Computed values

- wurtzite AlN with Lu on 16.7% of the cation sites, (0001) film at +1% biaxial strain, one quasi-random Al40Lu8N48 cell: r²SCAN+rVV10 (remark: not checked against measurements) lattice constant a 3.239 Å, lattice constant c 5.004 Å
- ML NbOI2 (NbOI2 structure), at +2% strain along the metal-oxygen chain axis with the other axis held, in a form with no polar shift, on the polar form's lattice: PBEsol (remark: not checked against measurements) energy relative to the polar form 62.00 meV per 8-atom cell
- RhSi (Pnma), O trapped at a vacancy of Rh, O next to 3 Si: r2SCAN vibrational energy ħω of O in the fixed host (lowest of three modes) 51 meV, vibrational energy ħω of O in the fixed host (middle of three modes) 65 meV, vibrational energy ħω of O in the fixed host (highest of three modes) 73 meV
- gaseous Mo2(O2CCF3)4 in the saturated vapor over solid Mo2(O2CCF3)4, molecular crystal in the P-1 structure, primitive cell of 1 formula unit: r²SCAN-D4//rev-vdW-DF2 (remark: the same calculation in rev-vdW-DF2 missed its lab check on differences between like compounds; melting and decomposition are ignored; this method overstates metal-organics' vapor pressures, on average over tenfold; a very soft mode may overstate the entropy and pressure) mole fraction (at the temperature where the vapor pressure is 1 Torr) 1